Calculated properties

According to DFT (r2SCAN), orthorhombic CsBrF2 (Pnnm, No. 58) (under 2 GPa pressure) has a longest distance from F to its first shell of neighbours of 1.968 Å and a change in volume of -14.53 %. At the r2SCAN+D3(BJ) level, orthorhombic CFC-12 (Fdd2, No. 43) (under 1.5 GPa pressure) shows a longest distance from F to its first shell of neighbours of 1.335 Å and a change in volume of -11.75 %. At the hybrid DFT (HSE06) level, monoclinic TlSbF4 (C2, No. 5) (biaxial ε_∥ = +2%, (001) plane) shows a longest distance from F to its first shell of neighbours of 2.067 Å.